According to r²SCAN, a substitutional silicon defect (Si_C) near the SiO2-on-SiC interface (4H polytype, (1-100) plane) (0.2 Å into the amorphous SiO2 from interface 1, at a site bonded to 1 O + 3 Si) (remark: one site in one model; one charge is only metastable; a lower electronic state wasn't relaxed; includes a wider rearrangement of the stack; the same calculation in HSE06 missed its lab check) has a position of the +2/+1 charge transition level relative to the valence-band maximum of 4H-SiC of -0.32 eV. At the HSE level, a Si3≡C• dangling bond near the Al2O3/4H-SiC(0001) interface (1.1 Å into the 4H-SiC from interface 2, the C face, (000-1), of 4H-SiC against Al2O3) (remark: one site in one model; one charge is only metastable; this method failed its lab check) shows a position of the +1/0 charge transition level relative to the valence-band maximum of 4H-SiC of -0.11 eV.